Simulation summary

rVV10 run on 1T-titanium disulphide, iron-on-titanium substitution, 11.1% Fe-doped (remark: doubtful: the moment doesn't fit the electron count, so bands are partly filled on this k-mesh) finished: density of states within about 0.4 eV of the Fermi level = 0.315 states/eV per atom, spin polarisation near the Fermi level = -35.06 %, net spin moment of the cell = 1.736 μB, largest spin moment on one atom = 1.614 μB
DFT (r2SCAN) run on CrB-type niobium monoboride, gallium-on-boron substitution, site fraction 1/14 (remark: doubtful: two programs disagree under PBEsol) finished: substitution energy = 2.38 eV
hybrid DFT (HSE06) run on hexagonal P1 Rb1 Zn1 (P63/mmc) finished: calculated widest gap near the Fermi level = 1.482 eV, calculated gap between filled and empty levels = 1.482 eV
DFT (r2SCAN) run on tetragonal Ge2 Ir1 Mo2 Ni1(0 0 1) surface (P-4m2), d_slab = 6.3 Å finished: surface energy = 1.42 J/m²
r²SCAN+SOC run on tetragonal Ag1 Ca5 Pd4(1 0 1) surface (P4/mmm), d_slab = 3.4 Å (remark: doubtful: it includes the strain energy of another functional's geometry) finished: surface energy = 0.98 J/m²
DFT (PBEsol) run on monoclinic Ga5 Rh6 Sc1 (C2/m), germanium-on-gallium substitution (site 3 of 3), site fraction 1/15 finished: density of states within about 0.4 eV of the Fermi level = 0.433 states/eV per atom
hybrid DFT (HSE06) run on trigonal Ce2 N2 Se1(11-20) surface (P-3m1), d_slab = 7.8 Å finished: electron affinity = 2.62 eV
vdW-DF2 run on Ca4PdIn (C2/c), (110) surface, 14.5 Å film finished: density of states within about 0.2 eV of the Fermi level = 0.699 states/eV per atom
DFT-LDA run on LaAg9Zn3 (P-1), Mg substituting for Ag (10-fold site), 1 in 18 finished: density of states within about 0.4 eV of the Fermi level = 0.407 states/eV per atom
mBEEF run on orthorhombic Ag1 Cr1 S4 Ti1 (I212121), arsenic-on-sulfur substitution (next to 1 Ag, 2 Cr and 1 Ti), site fraction 1/16 (remark: doubtful: the moment doesn't fit the electron count, so bands are partly filled on this k-mesh) finished: net spin moment of the cell = 11.62 μB, largest spin moment on one atom = 2.993 μB
HISS run on rhombohedral Co2 Mo2 Ni3 Si8 (R3m) finished: density of states within about 0.4 eV of the Fermi level = 0.279 states/eV per atom
DFT-LDA run on Au2Bi3 (P63/mmc), (0001) surface, 13.3 Å film (remark: doubtful) finished: density of states within about 0.2 eV of the Fermi level = 0.601 states/eV per atom
SevenNet-0+D3(BJ) (machine-learned potential) run on monoclinic Hf4 Mg1 N8 Zn3 (C2) finished: volume = 13.7 Å³ per atom
SevenNet-l3i5+D3(BJ) (machine-learned potential) run on monoclinic Ge3 Hf1 N8 Si2 (C2/m), neutral silicon-on-germanium antisite defect (6-fold site), 28-atom supercell, elemental reference states finished: formation energy = -2.38 eV
vdW-DF run on Au3In4Sn2 (I-4m2), (100) surface, 9.3 Å film finished: density of states within about 0.2 eV of the Fermi level = 0.427 states/eV per atom
hybrid DFT (HSE06) run on orthorhombic Ge1 Pt1 S1(1 0 0) surface (Pca21), d_slab = 11.7 Å (remark: doubtful: it includes the strain energy of another functional's geometry) finished: surface energy = 1.27 J/m²
r²SCAN+rVV10 run on rhombohedral La3 Lu1 O6 (R-3), neutral interstitial lutetium, supercell of 40 atoms finished: net spin moment of the cell = 1 μB, largest spin moment on one atom = 0.027 μB
DFT-LDA run on CuSi2P3 (Cc), As substituting for P (site 2 of 3), 1 in 18 (remark: doubtful: it includes the strain energy of another functional's geometry) finished: substitution energy = 0.45 eV
DFT (r2SCAN) run on tetragonal F6 Mg1 Mn1 Rb2 (P4/mmm) (remark: not the ground state) finished: volume = 14.2 Å³ per atom
BEEF-vdW run on hexagonal Ge3 Ni1 Y2 (P6/mmm) (remark: doubtful: it includes the strain energy of another functional's geometry) finished: formation energy = -0.70 eV per atom
DFT (r2SCAN) run on tetragonal Co1 Ni2 Pd1 (I-4m2), neutral nickel-on-cobalt antisite defect, supercell of 32 atoms finished: mean outward shift of the defect site's first shell of neighbours = 0.002 Å, largest shift of a host atom = 0.015 Å
DFT (r2SCAN) run on rhombohedral Fe3 Ta2 V1 (R-3m), zirconium-on-vanadium substitution, site fraction 1/4 (remark: doubtful) finished: density of states within about 0.4 eV of the Fermi level = 0.806 states/eV per atom, spin polarisation near the Fermi level = 18.69 %, net spin moment of the cell = 22.86 μB, largest spin moment on one atom = 2.386 μB
hybrid DFT (HSE06) run on monoclinic Cd4 S4 Se1 Sn1 (Cm), neutral vacant sulfur site (site 1 of 4), supercell of 30 atoms (remark: doubtful: the average over energy may be far from the value at the Fermi level itself, and can even change the other way) finished: density of states within about 0.4 eV of the Fermi level = 0.036 states/eV per atom
DFT (PBEsol) run on YRuCo2Ga4 (R-3m), Sn substituting for Ga (13-fold site), 1 in 16 finished: substitution energy = 0.73 eV
DFT (r2SCAN) run on trigonal La2 Pd1 Pt3 Sn2(11-20) surface (P3m1), d_slab = 6.9 Å finished: mean distance to the nearest neighbour = 2.778 Å, distance between the film's outermost nuclei = 4.697 Å, shortest distance between two atoms = 2.651 Å
hybrid DFT (HSE06) run on orthorhombic Na2UO4 (sodium monouranate) (Pbam) finished: calculated widest gap near the Fermi level = 3.875 eV, calculated gap between filled and empty levels = 3.875 eV
DFT (PBEsol) run on Ag2AlTe3 (Cc), (010) surface, 6.6 Å film finished: density of states within about 0.2 eV of the Fermi level = 0.776 states/eV per atom
HSEsol run on trigonal S4 Se2 Ti3 (P3m1) finished: density of states within about 0.4 eV of the Fermi level = 0.131 states/eV per atom
DFT (PBEsol) run on tetragonal Cu1 In3 P2 S2 (P-4m2), lead-on-indium substitution (next to 2 P and 2 S), site fraction 1/12 finished: calculated gap between filled and empty levels = 0.000 eV
WC run on D019 Fe3Ga (P63/mmc), platinum-on-iron substitution, 16.7% Pt-doped finished: density of states within about 0.4 eV of the Fermi level = 0.703 states/eV per atom, spin polarisation near the Fermi level = -36.57 %, net spin moment of the cell = 11.7 μB, largest spin moment on one atom = 2.417 μB
MVS run on monoclinic Ge1 Si7 Ta1 Ti7 (Pm) finished: density of states within about 0.4 eV of the Fermi level = 0.542 states/eV per atom
hybrid DFT (HSE06) run on Cd2Si2P3As (C2), Sn substituting for Si, 8.33% Sn finished: calculated widest gap near the Fermi level = 1.931 eV, calculated gap between filled and empty levels = 1.931 eV